Computed values

We ran ωB97M-V/SMD//B3LYP-D4 on the aqueous cleavage of the Ga-P bond of GaCl2(H2O)-PH2 (a cluster model of GaP) by H3PO4 (3 further explicit waters, etchant at 1 mol/L, an alternative to the lowest path found, a path on which the metal first binds the new group) (remark: this method missed its lab check; the metal has fewer neighbors than in many solids, so may react far more easily than its film; the metal may hold too few waters; ωB97M-V's barriers on metals are below measured ones) and found that its activation free energy at 25 °C (largest rise from the reactants or any earlier minimum) is 56.8 kJ mol⁻¹.
We ran r2SCAN+rVV10 on scandium-doped ZrO₂ in the polar Pca2_1 phase, Sc on 6.25% of cation sites with compensating V_O on 1.56% of O sites (uniform switching through the tetragonal structure, (111) film, ε_biax = 0%, one quasirandom Zr₃₀Sc₂O₆₃ cell) and found that its transition-state volume per cation is 33.87 Å³ and its computed band gap (at the transition state) is 4.2 eV.
When the reaction [C4H9S]* + HfCp2Me2 → Me* + [C4H9S]Hf(C5H5)2Me (HfCp2Me2 = bis(cyclopentadienyl)dimethylhafnium) at a full inhibitor layer of butanethiol (bound by BuSH + OH* → C4H9S* + H2O; 3.3 per nm²), less one molecule per cell, on amorphous HfO2 with 6.7 OH per nm² (1.19 nm² cell) is calculated with ωB97M-V//r2SCAN+rVV10 (remark: not checked against measurements; an unconfirmed saddle; one patch of a glass that a learned potential made), the E_TS relative to the separated reactants is 0.17 eV and the transition-state energy relative to the adsorbed state is 1.11 eV.
We ran HSE06-D3//r2SCAN+rVV10 on N2 adsorbed on bare β-Ga2O3(010) (coverage 0.73 per nm², intact) (remark: the surface is metastable, as it has a lower form) and found that its electronic adsorption energy ΔE_ads, exothermic negative is -0.35 eV.
When an O atom (of a hydroxyl; neighbours Ga at 1.90 Å (which has 4 O), In at 2.17 Å (5 O); H at 0.981 Å; 0.98 Å from the defect) at interstitial H (charge +1; as a hydroxyl; nearest metals Ga at 2.5 Å, Ga at 2.6 Å, In at 2.6 Å, Ga at 2.9 Å and Zn at 3.1 Å) in InGaZnO₄ in the amorphous phase is calculated with HSE06 on r2SCAN geometries (remark: such values missed their lab check; a learned potential made the glass), the ¹⁷O NMR quadrupolar coupling parameter C_Q is 8.00 MHz and the asymmetry parameter of the nuclear quadrupole interaction is 0.50.
We ran r²SCAN on the fluorine–fluorine complex (Fᵢ–F_O) in α-quartz SiO₂ (P3₂21, no. 154) (defect charge of 0) and found that its Bader charge on a single O atom at 3.5 Å from the defect centre is -1.61 e, its average net Bader charge of 2 oxygen atoms at a distance of 3.7 Å from the defect centre is -1.61 e, its average net Bader charge of 2 oxygen atoms at a distance of 4.2 Å from the defect centre is -1.61 e, its Bader charge on a single Si atom at 4.3 Å from the defect centre is 3.23 e, its Bader charge on a single O atom at 4.4 Å from the defect centre is -1.61 e and its Bader charge on a single O atom at 4.5 Å from the defect centre is -1.61 e.
We ran PBE0-D3(BJ)//ωB97X-D3(BJ) on the gas-phase dissociative ionization e⁻ + AlCpH → AlCp⁺ + H + 2 e⁻ (remark: not checked against measurements) and found that its 0 K thermochemical limit for the reaction is 8.68 eV.
We ran B2GP-PLYP-D3(BJ)//ωB97X-D3(BJ) on the gas-phase ion-pair formation e⁻ + InMe(Me-amd) → In(Me-amd)⁺ + CH3⁻ + e⁻ (Me-amd: N,N'-dimethylacetamidinato) (remark: not checked against measurements) and found that its 0 K thermochemical limit for the reaction is 7.91 eV.
When slip along [100] on the (011) plane of cubic W (Pm3̄n, no. 223) (d = 0.89 Å between the atomic planes on either side of the cut) is calculated with r²SCAN (remark: not checked against measurements), the unstable stacking fault energy γ_usf with relaxation only normal to the slip plane is 2901 mJ/m², the u_max/u_slip on the γ-line, with relaxation only perpendicular to the slip plane is 0.5 and the ideal shear strength (atoms relaxed only normal to the slip plane) is 31.49 GPa.
When an In atom (with a share of the trapped electrons; neighbours O at 2.16, 2.18, 2.23 and 2.32 Å; nearest metal In at 2.94 Å; 2.05 Å from the defect) at an O vacancy (charge 0; the missing O was bonded to 4 In; nearest metals In at 1.7 Å, In at 2.1 Å, In at 2.5 Å, In at 2.6 Å and Ga at 3.8 Å) in a-In-Ga-O (cation ratio In:Ga = 1:1) is calculated with r²SCAN (remark: a learned potential made the glass; includes a lasting rearrangement of the glass), the change in atomic-sphere s occupancy Δn_s (same atom, with the defect minus without) is 0.11.
When H interstitial near the amorphous Al₂O₃/amorphous In₃GaZn₂O₈ interface (host a-Al₂O₃, depth from interface 2: 0.2 Å, bonded neighbors: 1 O at q = +1, 1 Ga at q = -1) is calculated with TASK (remark: one site in one model; a metastable level in HSE06; the H stays a proton, with its electrons on the stack's own atoms; the same calculation in HSE06 missed its lab check), the thermodynamic charge-state transition energy (0/-1) measured from the valence band top of amorphous In₃GaZn₂O₈ is 1.30 eV.
We ran r²SCAN on Ru substituting for Al at the Σ3 (112)[1-10] symmetric tilt grain boundary in CsCl-type NiAl (substituting on the most open Al site, one solute atom per 0.80 nm²) (remark: not checked against measurements; a lower, rearranged form isn't counted) and found that its impurity segregation energy with respect to a substitutional lattice site in bulk NiAl (negative if bound) is -0.12 eV.
When bis(cyclopentadienyl)ruthenium adsorbed on a full inhibitor layer of pyridine (bound by pyridine → pyridine*; 2.5 per nm²), less one molecule per cell, on clean Ru(0001) surface (supercell area of 1.57 nm²) is calculated with r2SCAN+rVV10 (remark: not checked against measurements), the molecular adsorption energy, E(surface + molecule) − E(surface) − E(molecule) is -0.74 eV.
We ran HSE on F_O in amorphous In-Ga-Zn-O (In:Ga:Zn = 1:3:6) (at an O site originally bonded to In at 2.12 Å, Zn at 2.15 Å, In at 2.29 Å, In at 2.41 Å, Fermi level at the conduction band minimum, against ½F2 and ½O2) (remark: a learned potential made the glass; not checked against measurements; one site in one model) and found that its ΔE_f (charge +1) is -1.15 eV and its ΔE_f (charge -1) is -0.56 eV.
We ran harmonic transition-state theory on optB88-vdW//rev-vdW-DF2 on the reaction Al(CH3CH(CH2)CH3)(CH2CHCH2)* → Al(CH3CH(CH2)CH3)* + CH2CHCH2* on Al/Ir-terminated IrAl(110) (remark: the same calculation in rev-vdW-DF2 missed its lab check on barriers) and found that its log10(k_1/s⁻¹), forward step, T = 200 °C is 9.6, its log10(k_1/s⁻¹), forward step, T = 300 °C is 10.2, its log10(k_1/s⁻¹), forward step, T = 400 °C is 10.6 and its log10 of the reverse rate coefficient in s⁻¹ per surface site at 300 °C, for unit coverages of the reacting species is 5.9.
We ran optB88-vdW//rev-vdW-DF2 on the reaction MoH2(EtCp)2(g) + 14 H2O(g) → Mo(s) + 14 CO(g) + 24 H2(g) (remark: this method missed its lab check, putting depositions too far uphill) and found that its ΔE_el for the reaction is 22.90 eV, its Gibbs free energy change at 200 °C for gaseous reactants and products each at 1 bar is 3.38 eV, its Gibbs free energy change at 300 °C for gaseous reactants and products each at 1 bar is 0.35 eV and its Gibbs free energy change at 400 °C for gaseous reactants and products each at 1 bar is -2.72 eV.
When the isolated neutral Fe–Br diatomic system (lowest state found, head-on (180° c.m. scattering), c.m. energies) is calculated with scalar-relativistic r2SCAN (remark: not checked against measurements), the turning-point distance for a collision energy of 1000 eV is 0.565 Å and the turning-point distance for a collision energy of 3000 eV is 0.3928 Å.
When the zinc–nitrogen complex (Zn_Si–N_Si) in Si (charge 0, spin 1/2, about Cs symmetry, nucleus: N with 3 Si at 1.90 Å, part of the defect, 4.1 Å from the atom with the most spin) is calculated with PBEsol on HSE06 geometries, the ¹⁴N Fermi contact hyperfine constant is -0.07 MHz, the axial part b of the ¹⁴N hyperfine interaction (A∥ = a_iso + 2b) is 0.45 MHz, the ¹⁴N quadrupole coupling constant e²qQ/h is -1.93 MHz and the net spin within the atom's Voronoi cell is 0.007 electrons.
We ran rev-vdW-DF2 on MoCl₄(ads) on hex. MoSi₂(101̄1) (Si-term.) (remark: this method missed its lab check on binding energies; the surface itself rearranges; some starts fell apart, so it may be short-lived) and found that its free energy of adsorption with harmonic vibrational contributions at 200 °C and 10 Pa is -1.09 eV, its free energy of adsorption with harmonic vibrational contributions at 300 °C and 10 Pa is -0.81 eV and its free energy of adsorption with harmonic vibrational contributions at 400 °C and 10 Pa is -0.52 eV.
When gaseous V(CF3)Cl3 is calculated with PBE0-D3(BJ), the molecular dipole moment is 1.45 D, the highest occupied molecular orbital eigenvalue, ε_HOMO is -8.32 eV, the computed HOMO–LUMO gap is 3.57 eV, the zero-point energy (ZPE) is 46.4 kJ mol⁻¹, the S⦵(298 K) is 433 J/(mol K) and the harmonic vibrational frequency of the most intense IR band is 1146 cm-1.
We ran HSE06 on r2SCAN geometries on an O atom (bonded to 1 In, 1 Ga and 1 Zn; 2.73 Å from the defect) at interstitial H (charge -1; as a hydroxyl; nearest metals Ga at 2.3 Å, Zn at 2.6 Å, Ga at 2.7 Å, Zn at 2.9 Å and Zn at 3.3 Å) in In-Ga-Zn oxide (amorphous, 1:3:2 metal atomic ratio) (remark: such values missed their lab check; a learned potential made the glass; metals trap two of the electrons, and in HSE06 such forms are almost never as stable as charge +1) and found that its ¹⁷O NMR quadrupolar coupling parameter C_Q is 4.22 MHz.
We ran DLPNO-CCSD(T)/CBS//B3LYP-D4 plus ωB97M-V/SMD solvation on the cleavage of the Si–O bond by H₃PO₄ in water for the SiF₃-OSiH₃ cluster model of SiO₂ (plus 3 explicit H2O, etchant conc. 1 M, proceeding associatively) (remark: this method missed its lab check) and found that its free energy of the pre-reaction complex with respect to the isolated reactants at 25 °C is 34.7 kJ mol⁻¹, its Gibbs free energy of the first intermediate (adduct) relative to the separated reactants at 25 °C is 33.8 kJ mol⁻¹, its G(TS2) − ΣG(isolated reactants) for the Si–O bond-forming step at 25 °C is 41.9 kJ mol⁻¹, its Gibbs free energy change from the separated reactants to the second intermediate, an adduct, at 25 °C is 30.5 kJ mol⁻¹, its Int3 adduct free energy vs. free reactants (25 °C) is 36.9 kJ mol⁻¹ and its ΔG‡ of TS4 measured from the separated reactants at 25 °C (Si–O scission and H transfer) is 67.0 kJ mol⁻¹.
When a tungsten substitutional on aluminum (W_Al) in tetragonal CuAl₂ (I4/mcm, no. 140) (chemical potentials bounded by the elemental phases or spontaneous vacancy formation, competing compounds not considered) is calculated with optB86b-vdW on r2SCAN geometries (remark: not checked against measurements), the W impurity formation energy in the Cu-rich limit, referenced to bulk W is 1.14 eV and the W impurity formation energy in the Al-rich limit, referenced to bulk W is 1.38 eV.
We ran ωB97M-V//ωB97X-D3(BJ) on gaseous ZnCl2(NHMe2) (name: dichloro(dimethylamine)zinc) and found that its chlorine 3p content of the orbital vacated by vertical electron removal is 57 %, its nitrogen 2p content of the orbital vacated by vertical electron removal is 26 %, its zinc 3d content of the orbital vacated by vertical electron removal is 6 %, its hydrogen 1s content of the orbital vacated by vertical electron removal is 5 % and its rms radius of the orbital vacated by ionization without geometry relaxation is 2.3 Å.
When orthorhombic CaPdAl (Pbcm, no. 57) (r²SCAN meta-GGA geometry, axes labelled b, a, c from longest to shortest) is calculated with PBEsol + Boltzmann transport with a constant relaxation time (remark: the same calculation in r2SCAN missed its lab check on Hall coefficients for a constant mean free path; so anisotropic that a polycrystal's value can lie far from the mean), the low-field Hall coefficient R_0 for H ∥ a at T = 295 K is -0.081 ×10⁻¹⁰ m³/C, the normal Hall coefficient at 295 K (low field along b, negative for n-type conduction) is -6.65 ×10⁻¹⁰ m³/C, the low-field ordinary Hall coefficient R_H at 295 K for B ∥ c is -6.82 ×10⁻¹⁰ m³/C and the direction-averaged initial slope dρ_H/dB of the ordinary Hall resistivity at 295 K (negative if electron-like) is -4.52 ×10⁻¹⁰ m³/C.
We ran rev-vdW-DF2 on r2SCAN+rVV10 geometries on the reaction Si-N + H2O → Si-OH + H-N of one molecule with one Si-N bond in Si₂N₂O glass (at the bond with the most stable TS found) (remark: barely checked against measurements; a learned potential made the glass; probably about 0.2 eV too low, to judge by coupled cluster on molecules) and found that its energy barrier relative to the most stable pre-reaction complex at the bond is 0.50 eV.
When the isolated neutral Lu–Pt diatomic system (lowest state identified, negative values mean the platinum end is negative) is calculated with scalar-relativistic r2SCAN, the dipole moment μ at an interatomic distance of 1.6 Å is -1.45 D, the dipole moment μ at an interatomic distance of 1.8 Å is -1.90 D and the dipole moment μ at an interatomic distance of 2 Å is -2.55 D.
When the reaction O-H* + Mo(NtBu)2(NMe2)2 → O-Mo(NtBu)2(NMe2)* + HNMe2 (Mo(NtBu)2(NMe2)2 = bis(tert-butylimido)bis(dimethylamido)molybdenum) at a full inhibitor layer of acetylacetone (enol) (bound by Hacac + OH* → C5H7O2* + H2O; 3.6 per nm²), less one molecule per cell, on non-crystalline Al₂O₃ with 7.2 surface OH groups per square nanometer (supercell area of 1.11 nm²) is calculated with optB88-vdW//r2SCAN+rVV10 (remark: not checked against measurements; a lower path may exist; crowded by its periodic images; one patch of a glass that a learned potential made; the slab has a lower form), the transition-state energy relative to the adsorbed state is 2.00 eV.
We ran rev-vdW-DF2//r2SCAN+rVV10 on bis(ethylcyclopentadienyl)ruthenium adsorbed on a full inhibitor layer of acetylacetone (enol) (bound by Hacac → C5H7O2* + ½ H2; 3.4 per nm²), less one molecule per cell, on clean TiN (100) facet (supercell area of 1.78 nm²) (remark: not checked against measurements; its electronic state is in doubt) and found that its molecular adsorption energy, E(surface + molecule) − E(surface) − E(molecule) is -0.54 eV.
When interstitial oxygen in amorphous indium gallium zinc oxide (In:Ga:Zn = 10:1:1) (at a site where it rests at charge 0 as a peroxide ion, with O bonded to In at 2.12 Å, Ga at 2.15 Å, and O bonded to In at 2.17 Å, In at 2.18 Å, Fermi level at the conduction band minimum, against ½O2) is calculated with r²SCAN (remark: a learned potential made the glass; not checked against measurements, and a related check on crystals missed; one site in one model), the ΔE_f (charge 0) is 0.68 eV and the ΔE_f (charge -2) is -0.40 eV.
When an isolated Au adatom at the A step of stepped Cu(111) (square microfacet) is calculated with transition-state theory on RPBE with r2SCAN+rVV10's prefactor (remark: the same calculation in r2SCAN+rVV10 missed its lab check on barriers), the rate constant k(25 °C) per path for hops along the step's lower edge is 1.4e+08 s⁻¹, the rate constant k(100 °C) per path for hops along the step's lower edge is 9.5e+08 s⁻¹, the rate constant k(250 °C) per path for hops along the step's lower edge is 8.7e+09 s⁻¹ and the rate constant k(400 °C) per path for hops along the step's lower edge is 3e+10 s⁻¹.
We ran HSE06//r2SCAN+rVV10 on the reaction O(surface) + 2 HF(g) → 2 F(surface) + H2O(g) on fluorinated rutile SnO₂(110) slab (initially 4.7 terminal F nm⁻² and 4.7 μ-F nm⁻²) with 3.1 O nm⁻² exchanged for 2 F each (cell area 1.29 nm²) (remark: not checked against measurements; a rebuilt layer, which a real surface needn't reach; sensitive to the slab's thickness) and found that its average reaction energy from zero to this coverage is -0.27 eV and its average ΔE of reaction over the coverage range from 2.3 per nm² to the present coverage is -0.60 eV.